Computed values

With r2SCAN+rVV10, we obtain for the band of the Si-O stretch of O bonded to three Ru and Si (mixed with the symmetric Ru-O stretch of O bonded to three Ru and Si; one mode per cell) at the reacting site after the step SiMe3(NMe2) → SiMe3* + NMe2* on Ru(0001), with a quarter layer of O in hcp hollows (2×2) (in-plane cell area of 1.0 nm²) (remark: the product may have lower forms) a mean length of the bonds involved in the stretch of 1.675 angstrom, a Cartesian harmonic force constant k coupling the two atoms along their bond of 17.5 eV/Å² and a relative weight of the specified vibration in the band of 61 %. Calculations on a vanadium dopant on an Al site in rhombohedral LaAlO3 (R-3c, #167) (most stable configuration of each charge state) with DFT-r2SCAN (remark: not checked against measurements) yield a (+1/0) CTL above the VBM of 2.29 eV. Calculations on tin as a solute on the (111) face of Rh (Fm-3m, #225) (unreconstructed (332) vicinal face, close-packed B ledges with triangular microfacets, 12.3 Å terraces, Sn(ad) in an hcp hollow on the terrace, one per 8.0 Å of ledge) with DFT-PBEsol yield a height relative to the unrelaxed terrace of 2.06 angstrom and a minimum Sn-Rh distance of 2.63 angstrom. With PBEsol ΔSCF on r2SCAN+rVV10 geometries, we obtain for a C atom (in C12H33N4Ti; bonded to 3 H and C; one of 4 alike) of reacted Ti(NEtMe)4 (turned into C12H33N4Ti (with H from the slab, on O)) on α-cristobalite SiO2(101) with 4.9 Q³ silanols/nm² (at a coverage of 0.61/nm²) (remark: not checked against measurements; other products may be lower) a core-level C 1s binding-energy shift (relative to C bonded to 3 H and C in gaseous Ti(NEtMe)4) of 0.10 eV. Calculations on an In atom (bonded to 6 O at 2.06 to 2.63 Å) in amorphous indium-zinc oxide (5:1 In:Zn) (quenched sample no. 3, free of defects) with r2SCAN with semicore states (remark: such values missed their lab check, which had only other elements; a learned potential made the glass) yield a ¹¹⁵In C_Q of 258 MHz. Calculations on layered hexagonal (held flat) GaN with Zn on 25% of the cation sites and W on 8.33% of the cation sites (stress-free, one quasi-random Ga32Zn12W4N48 cell) with HSE06 on r2SCAN+rVV10 geometries (remark: not checked against measurements; a structure has almost no gap, so the k-mesh may be too coarse) yield an energy relative to the wurtzite phase of 346.6 meV per formula unit. Calculations on the ligand transfer F* + SiCl2(CH3)2 → Cl* + SiFCl(CH3)2, which hands Cl to a top Al atom (originally bonded to 5 F) on (11-20) face of alpha-AlF3 (surface area of 1.39 nm² per cell) with HSE06-D3(BJ)//r2SCAN+rVV10 (remark: r2SCAN+rVV10 missed its lab check on barriers; a more strongly bound state lies off this path) yield an overall energy barrier, desorption included (largest energy rise from any state to any later state) of 0.90 eV. Calculations on BAs (F-43m, #216) ([100] tensile test at a constant confining pressure of 8 GPa, other stresses relaxed, stress and strain measured from the hydrostatically compressed state) with DFT-r2SCAN yield a dilatation at 15% applied strain in tension of 10.4 %, a dilatation at 17.5% applied strain in tension of 12.6 %, a dilatation at 20% applied strain in tension of 14.8 %, a dilatation at 22.5% applied strain in tension of 17.0 %, a dilatation at 25% applied strain in tension of 19.4 % and a dilatation at 27.5% applied strain in tension of 21.6 %. With G0W0@ωB97X-D3(BJ)//ωB97X-D3(BJ), we obtain for gaseous C2H6 (name: ethane) (remark: not checked against measurements) an IE of occupied level 4, numbered from the top with degenerate levels merged of 20.8 eV and an IE of occupied level 5, numbered from the top with degenerate levels merged of 24.5 eV. With DFT-HSE06, we obtain for an Ag dopant on a Cd site (AgCd) in CdTe (overall spin moment 1 μB when the defect charge is 0, 0 μB when it is -1) (remark: such energies were too low in their lab check) a classical (Franck-Condon) emission energy for radiative electron capture at charge 0 of 1.28 eV, a vertical absorption energy for exciting an electron from the defect at charge -1 to the conduction band of 1.42 eV, a vertical emission energy for radiative capture of a hole by the defect in charge state -1 of 0.09 eV and an E_abs for hole photoemission to the valence band from q = 0 (vertical) of 0.24 eV. Calculations on Ca diffusing by the vacancy mechanism in TiB2 (P6/mmm, #191) (Ti sublattice, paired with V_Ti, rich limits at the elemental references or the onset of spontaneous vacancy formation, other compounds not considered) with PBEsol on r2SCAN geometries (remark: the same calculation in r2SCAN missed its lab check; may not be converged with the cell's size; diffusion in real samples may be far faster) yield a diffusion activation energy at the equilibrium vacancy concentration under Ti-rich conditions of 11.80 eV and a diffusion activation energy at the equilibrium vacancy concentration under B-rich conditions of 8.41 eV. With rev-vdW-DF2//r2SCAN+rVV10, we obtain for the reaction OH(surface) + HBr(g) → Br(surface) + H2O(g) on hydroxylated (111) face of MgO with bromine in place of 6.6 of the original 13.1 bridge-bonded OH groups per square nanometer (surface area of 0.92 nm² per cell) (remark: not checked against measurements; a rebuilt layer, which a real surface needn't reach) a ΔE_r averaged over coverage from 0 to this value of 0.27 eV and a mean differential reaction energy over the coverage step from 3.3 per nm² to this coverage of 0.60 eV. With rev-vdW-DF2, we obtain for Si on Se's site in free-standing monolayer 1T-SnSe2 (remark: a carrier spreads over the cell; the same atoms are lower as another defect; such values missed their lab check) a (+2/+1) CTL above the VBM of -0.14 eV, a (+2/+1) CTL below the CBM of 0.85 eV and an ε(+2/+1) − E_vac of -6.31 eV. With r2SCAN+rVV10, we obtain for layered hexagonal (held flat) Al0.67Sc0.33N with Hf on 4.17% of the cation sites and C on 4.17% of the anion sites (stress-free, one quasi-random Al30Sc16Hf2C2N46 cell) (remark: not checked against measurements) an energy relative to the wurtzite phase of 74.4 meV per formula unit. With r2SCAN ΔSCF on r2SCAN+rVV10 geometries, we obtain for a C atom (in C2H5Zn; bonded to 2 H, C and Zn) of the adsorbed product of the step O-H* + ZnEt2 → O-ZnEt* + C2H6 on hydroxylated (-111) facet of m-HfO2 bearing 2.3 terminal and 2.3 bridging OH groups plus 2.3 adsorbed H2O per nm² (at a coverage of 0.76/nm²) (remark: not checked against measurements; the product may have lower forms) a CLS of C 1s relative to C bonded to 2 H, C and Zn in diethylzinc vapour of -0.93 eV, an initial-state component of the C 1s BE shift referenced to C with 2 H, C and Zn neighbors in gaseous Zn(C2H5)2 of 0.14 eV and a final-state (screening) part of the C 1s shift (relative to C bonded to 2 H, C and Zn in gaseous ZnEt2) of -1.07 eV. Calculations on an I dopant on a Se site (ISe) in As2Se3 (C2/m, #12) (Wyckoff letter i, multiplicity 4, bonded to 3 As, mean bond length 2.58 Å) with DFT-HSE06 (remark: this method missed its lab check) yield a maximum stable charge state of 1 e and a lowest stable defect charge state of -1 e. Calculations on the reaction SiHCl3* → SiHCl2* + Cl* on Si-terminated MnP-type RhSi(011) (axes b < a < c) precovered with 10.1 F per nm² (1.58 nm² cell) with RPBE//rev-vdW-DF2 (remark: the layer has a lower arrangement that the search missed; the surface itself rearranges; counts from the reactant's rearranged layer; the top may be too high, as its layer is in a higher form than the reactant's; may include a further rebuilding of the surface) yield an E_TS − E(gas-phase reactant) of 3.33 eV. With DFT-r2SCAN, we obtain for an O atom (bonded to 2 In and 1 Zn; 2.79 Å from the defect) at an O vacancy (charge 0; the missing O was bonded to 2 In and 1 Zn; nearest metals In at 1.6 Å, Zn at 1.6 Å, In at 2.1 Å, Zn at 2.9 Å and Zn at 3.2 Å) in amorphous indium-zinc oxide (1:2 In:Zn) (remark: not checked against measurements; a learned potential made the glass; with the core hole its sign may differ) an O 1s BE shift (initial state only) vs. mean O BE of the defect-free film of 0.26 eV and an initial-state O 1s core-level shift (CLS) from the same atom's binding energy in the pristine structure of -0.07 eV. With RPBE//rev-vdW-DF2, we obtain for HCHO adsorbed on Mo(110) precovered with 1.1 PhMe per nm² (in-plane cell area 1.75 nm²) (remark: the same calculation in rev-vdW-DF2 missed its lab check on clean surfaces) an adsorption energy (negative values indicate binding) of -1.56 eV. Calculations on a Fe dopant on a Ti site (FeTi) in anatase TiO2 (overall spin moment 5 μB when the defect charge is -1, 4 μB when it is -2) with DFT-HSE06 (remark: such energies were too low in their lab check) yield a vertical absorption energy for exciting an electron from the defect at charge -2 to the conduction band of 0.78 eV. Calculations on an O atom (bonded to 3 Ga at 1.84 to 1.89 Å) (the higher in coupling of 2 such) in amorphous gallium-zinc oxide (2:1 Ga:Zn) (quenched sample no. 3, free of defects) with LAK on r2SCAN geometries (remark: such values missed their lab check; a learned potential made the glass) yield a ¹⁷O quadrupolar coupling constant C_Q of 5.42 MHz. Calculations on an O atom (neighbours Ga at 1.84 Å (which has 4 O), Zn at 2.02 Å (4 O), In at 2.11 Å (5 O); 3.22 Å from the defect) at an O vacancy (charge +2; the missing O was bonded to 4 Zn; nearest metals Zn at 2.3 Å, Zn at 2.4 Å, Zn at 2.4 Å, Zn at 3.3 Å and Zn at 3.4 Å) in glassy InGaZnO4 (1 eV line broadening, absolute energy scale set by the measured peak of ZnO) with LAK with a full core hole on r2SCAN geometries (remark: such values missed their lab check; a learned potential made the glass) yield an E_onset (O K-edge, σ = 0.25 Mb) of 531.64 eV, an O K-edge XAS centroid (528–548 eV) of 538.69 eV, an energy of the 1st of 3 peaks in the oxygen K-edge X-ray absorption spectrum of 533.8 eV, an O K-edge photoabsorption peak location (no. 2 of 3) of 539.3 eV and a position of the 3rd of 3 oxygen K-edge X-ray absorption peaks of 544.1 eV. With HSE06 on r2SCAN+rVV10 geometries, we obtain for cubic zinc-blende Zn0.67Mg0.33O with 4.17% of the cations substituted by Ca (fully relaxed Zn30Mg16Ca2O48 supercell, one special quasi-random structure) (remark: not checked against measurements) an energy relative to the wurtzite phase of 35.3 meV per formula unit. With PBEsol on HSE06 geometries, we obtain for a Zr dopant on an Y site adjacent to a F dopant on an O site (ZrY–FO) in cubic Y2O3 (charge +1, spin 1/2, on the Y site with 6 O at a mean 2.28 Å, about C1 symmetry, nucleus: O with 1 Zr at 2.25 Å and 3 Y at 2.29 to 2.34 Å, 2.25 Å from the atom with the most spin) an isotropic ¹⁷O hyperfine constant A_iso of -10.2 MHz, a ¹⁷O dipolar hyperfine coupling T (A∥ = a_iso + 2T) of -1.84 MHz and a spin density integrated over the atom's Voronoi cell of 0.018 electrons.